Computed values

* RhSi as a non-crystalline solid, quenched from the melt: r2SCAN on PBEsol geometries (remark: not fully relaxed; a learned potential made the glass) density of states at the Fermi energy N(E$_{F}$) 0.30 states/(eV atom), energy above the Pnma crystal 0.231 eV/atom
* tantalum heminitride (Ta$_{2}$N) (space group P$\bar{3}$m1), random substitution of nitrogen by carbon, 3.0 defects per 100 lattice sites, i.e. 9% of the N sublattice: r2SCAN on PBEsol geometries DOS at E$_{F}$ 0.37 states/(eV atom)
* tantalum monoarsenide (TaAs) (space group I4$_{1}$md), isolated [100] wire in vacuum, 1.64 nm in diameter,, modeled as a periodic Ta$_{21}$As$_{21}$ cell of 42 atoms: PBEsol + non-self-consistent spin-orbit coupling on rescaled r2SCAN geometries (remark: partly reconstructed from the ideal cut; functionals differ widely on its moments; its moments gain little, and may vanish with more k-points) DOS at E$_{F}$ 0.538 states/(eV atom)
* NbP (space group I41md), free-standing 0.67 nm thick (100) film, 4 atomic layers: PBEsol on rescaled r2SCAN geometries DOS at E$_{F}$ 0.642 states/(eV atom)
* nickel monoaluminide (NiAl) (space group Pm$\bar{3}$m), randomly distributed Al vacancies, 11.8 defects per 100 lattice sites, i.e. 24% of the Al sublattice: GGA-PBEsol (remark: many defects may have changed form on relaxing; not fully relaxed) DOS at E$_{F}$ 0.54 states/(eV atom)
* tantalum monocarbide (TaC) (space group Fm$\bar{3}$m), random substitution of tantalum by silicon, 12.0 defects per 100 lattice sites, i.e. 24% of the Ta sublattice: r2SCAN on PBEsol geometries DOS at E$_{F}$ 0.26 states/(eV atom)
* palladium monosilicide (PdSi) (space group Pnma), anti-site disordering, LRO parameter 0.75, ordered = 1, random = 0: LDA on PBEsol geometries (remark: a cell changed shape, which a film might not allow) DOS at E$_{F}$ 0.30 states/(eV atom), ΔE per atom with respect to the ideal crystal 0.155 eV per atom
* copper dialuminide (CuAl$_{2}$) (space group I4/mcm), carbon atoms inserted at random interstitial positions, concentration of 11.9 per 100 host sites: r2SCAN on PBEsol geometries DOS at E$_{F}$ 0.23 states/(eV atom)